Simulation summary

LDA (VWN) run on Mo₃Rh₂W₃ in P4̄m2 (remark: doubtful) finished: N(E) within ~0.2 eV of E_F = 1.085 states/eV per atom
r²SCAN+D3(BJ) run on CHf₂V in P6₃/mmc finished: N(E) within ~0.2 eV of E_F = 0.765 states/eV per atom, spin polarization ratio near the Fermi energy = 23.64 %, largest on-site spin moment = 1.790 μ_B
GGA-PBEsol run on BaGeP in P6̄m2 finished: N(E) within ~0.2 eV of E_F = 0.486 states/eV per atom, average Fermi velocity = 6.209 10⁵ m/s, free-carrier plasma energy averaged over all directions = 4.815 eV, free-carrier plasma energy in the ab plane = 5.345 eV, free-carrier plasma energy in the c direction = 3.523 eV, orientationally averaged ρλ figure of merit = 16.13 10⁻¹⁶ Ω m²
r²SCAN+D3(BJ) run on Al₂IrPt in Cmme finished: N(E) within ~0.2 eV of E_F = 0.426 states/eV per atom
GGA-PBEsol run on ScMg3 in P63/mmc finished: N(E) within ~0.2 eV of E_F = 0.929 states/eV per atom
SCAN run on CaSc₃ in P6̄m2 finished: N(E) within ~0.2 eV of E_F = 1.703 states/eV per atom, average Fermi velocity = 1.240 10⁵ m/s
LDA run on NiV₅ in Cmmm finished: N(E) within ~0.2 eV of E_F = 1.163 states/eV per atom
HISS run on Ga₂LaSrZn₂ in P3̄m1 finished: N(E) within ~0.2 eV of E_F = 0.409 states/eV per atom
r²SCAN run on Al₂Ga₂N₃P in P3m1, +0.8% biaxial strain in the (0001) plane finished: N(E) within ~0.2 eV of E_F = 0.035 states/eV per atom, strain energy per atom = 1.626 meV per atom, average in-plane stress (σ_xx + σ_yy)/2 (tensile > 0) = 2.592 GPa
r²SCAN run on Mo₃Sn₂V₃ in R32, on the lattice of V3Mo3Ge2 finished: N(E) within ~0.2 eV of E_F = 0.391 states/eV per atom
HISS run on GaPt₂Zn in I4/mmm finished: N(E) within ~0.2 eV of E_F = 0.162 states/eV per atom, average Fermi velocity = 14.12 10⁵ m/s
HSE12s run on GeMoO₂ in R3̄m, -3% uniaxial strain along [11-20] finished: N(E) within ~0.2 eV of E_F = 0.281 states/eV per atom, average Fermi velocity = 6.769 10⁵ m/s, σ (uniaxial, tension positive) = -5.960 GPa
optB86b-vdW run on Sn₂Te₆Zr in C2/m finished: N(E) within ~0.2 eV of E_F = 0.646 states/eV per atom
HSE run on AgZnZr₄ in P4/mmm finished: N(E) within ~0.2 eV of E_F = 0.561 states/eV per atom
revTPSS run on CrW₃ in Fm3̄m finished: N(E) within ~0.2 eV of E_F = 0.515 states/eV per atom
HSE run on CaZn3Al in I4mm, at 2 GPa finished: N(E) within ~0.2 eV of E_F = 0.337 states/eV per atom